Compound; Space group; Functional; Result; measured
KSrP; No. 189; r2SCAN+rVV10; "Fröhlich αe 1.05; Fröhlich polaron binding energy for electrons 31.8 meV; Fröhlich polaron coupling constant αh of valence-band holes 1.66; Eb of the large hole polaron 51.5 meV; mean longitudinal optical phonon energy ħω_LO 30 meV; total (electronic + ionic) dielectric constant used for polaron modeling 12.1"; -
CrO2F2; P-421m; r2SCAN+rVV10; formation energy from the elements -2.04 eV per atom; -
aluminum nitride; No. 194; DD-r2SCANH; calculated band gap 7.24 eV; AlN (2H, P63mc): band gap 6.2 eV (300 K)
wurtsalt ZnZrN2; -; r²SCAN; "largest principal effective mass of holes 1.61 m_0; energy separation to the next band at the valence band maximum 0.00 eV; smallest splitting between the lowest and next conduction bands near the conduction band minimum 1.55 eV; minimum energy spacing between the highest and second-highest valence bands near the band edge 0.00 eV"; -
Pt2GaAl2; No. 164; rev-vdW-DF2; formation energy from the elements -0.85 eV per atom; -
TlCuCdSe2; No. 119; r²SCAN; "crystallographic density Dx 7.30 g/cm^3; cohesive energy (E_coh) 2.84 eV per atom"; -
Lu2MgCd3; Pmm2; r2SCAN+rVV10; "crystallographic density Dx 8.57 g/cm^3; decomposition energy (negative if stable) 57 meV per atom; cohesive energy (E_coh) 2.74 eV per atom; DOS at EF 0.62 per eV per atom"; -
NaLuMg(CN2)F4; No. 62; HSE; calculated band gap 5.23 eV; -